Simulation summary

Crystal & Symmetry & System & measured & Method & Remark & Result \\
\hline
HfZrTi2Te8 & P2/m & - & - & SCAN & doubtful & density of states within about 0.4 eV of the Fermi level 0.323 states/eV per atom \\
SnSi3O8 & C2/m & under biaxial strain of +1% in the (010) plane & - & PBEsol & - & energy relative to the unstrained cell 2.176 meV/atom; mean in-plane stress, positive in tension 4.244 GPa \\
rock-salt TiN & Fm-3m & - & - & PBEsol & - & density of states within about 0.2 eV of the Fermi level 0.403 states/eV per atom; mean Fermi velocity 7.317 10⁵ m/s \\
Hf3W3Ga2 & R32 & +0.5% biaxial strain in the (0001) plane & - & LAK & - & density of states within about 0.2 eV of the Fermi level 0.868 states/eV per atom \\
Al4Te2SeS & P3m1 & - & - & CHGNet 0.3.0+D3(BJ) (machine-learned potential) & - & lowest optical phonon at the zone centre (negative if imaginary) 12.84 cm⁻¹ \\
W3Mo5 & C2 & under biaxial strain of -2.4% in the (001) plane & - & r2SCAN & - & density of states within about 0.2 eV of the Fermi level 0.504 states/eV per atom; mean in-plane stress, positive in tension -13.01 GPa \\
LiZnP & F-43m & +2% biaxial strain in (001), no Poisson relaxation & - & mBJ & doubtful: the result may have an error that comes from the set-up or the analysis & mean electron effective mass 0.35 m_e \\
MgCoO2 & Pmn21 & +2% biaxial strain in (010), no Poisson relaxation & - & PBEsol & - & net magnetic moment 0.75 μB/atom \\
hexagonal La2O2S & - & under biaxial strain of +2.4% in the (10-10) plane & - & PBE & doubtful & mean electron effective mass 1.13 m_e \\
Cd3ZnSe2Te2 & P3m1 & -4.5% uniaxial strain along [0001] & - & PBEsol & without LO-TO splitting & highest zone-center phonon frequency 235 cm-1 \\
TaNb3P4 & C2 & under biaxial strain of -1.5% in the (001) plane & - & PET-OMat-S (machine-learned potential) & without LO-TO splitting & highest zone-center phonon frequency 413 cm-1 \\
ScGaAs2 & P3m1 & - & - & PBEsol & without LO-TO splitting & highest zone-center phonon frequency 292 cm-1 \\
Zr3Ti4N7 & R3m & - & - & PBE & - & formation energy -1.70 eV/atom \\
Au2BiCl & R3m & - & - & PBEsol+D4 & doubtful: it relaxed to a cell whose proportions differ from the given one's by over 8% & volume 23.9 Å³/atom \\
Hf3Ru2CoAs3 & Amm2 & - & - & MACE-MPA-0 (machine-learned potential) & - & bulk modulus 206 GPa \\
Pt & - & - & bulk modulus 278.3 GPa (298 K, isothermal) & EAM (force field) & - & bulk modulus 281 GPa \\
NaGaTe2 & I4/mcm & under 1 GPa pressure & - & PBEsol & - & computed band gap 0.00 eV \\
LaLuY2O6 & Pm & - & - & LAK & - & computed band gap 4.53 eV \\
AlB3N4 & P-6m2 & under 8 GPa pressure & - & rVV10 & - & computed smallest direct gap 3.601 eV \\
Mn2Co3Ni3 & P-4m2 & - & - & MEAM (force field) & without LO-TO splitting & highest zone-center phonon frequency 296 cm-1 \\
W2CoPt & Pmm2 & at 2 GPa & - & PBEsol & - & volume 13.9 Å³/atom \\
WMoSTe3 & Imm2 & -3% biaxial strain in (010), no Poisson relaxation & - & r2SCAN & - & computed band gap 0.54 eV \\
Na4SeSO8 & F222 & -1.2% [100] uniaxial strain & - & PBEsol & doubtful & hole mass (harmonic mean over directions) 5.071 m_e \\
VMoS5 & I4mm & - & - & PET-MAD-S 1.6 (machine-learned potential) & without LO-TO splitting & highest zone-center phonon frequency 465 cm-1 \\
LuGaO3 & P63/mmc & - & - & SevenNet-l3i5 (machine-learned potential) & - & volume 12.1 Å³/atom \\
W2Mo2SSe7 & P3m1 & -1.6% biaxial strain in the (0001) plane & - & PBE0@PBE & - & computed band gap 1.72 eV \\
MnP-type CrP & Pnma & +1.5% biaxial strain in (001), no Poisson relaxation & - & PBEsol & - & density of states within about 0.2 eV of the Fermi level 0.857 states/eV per atom; energy relative to the unstrained cell 7.672 meV/atom; mean in-plane stress, positive in tension 6.916 GPa \\
SiO2 & P6322 & under 6 GPa pressure & - & PBEsol+D3(BJ) & - & lowest optical phonon at the zone centre (negative if imaginary) -110.4 cm⁻¹ \\
PbC2O4 & P-1 & - & - & rev-vdW-DF2 & - & lattice constant a 5.536 Å; lattice constant b 5.669 Å; lattice constant c 6.841 Å; density 5.319 g/cm³; mean distance to the nearest neighbour 1.440 Å; shortest distance from C to its first shell of neighbours 1.259 Å \\
CaZnO2 & R3m & R3m order with 38% unlike pairs & - & rigid-ion Morse (force field) & - & volume 11.3 Å³/atom \\
W3MoS4Se4 & P-6m2 & - & - & GFN1-xTB (tight binding) & - & volume 18.0 Å³/atom \\
CuMgO2 & P4/mmm & - & - & PBE & - & density of states within about 0.4 eV of the Fermi level 0.362 states/eV per atom \\